Computed values

LaIrSi (P2₁3, cubic), face: (1 1 0), rich: Si by r2SCAN meta-GGA => E_surf of the energetically preferred (110) termination in the Si-rich limit 1.16 J m⁻²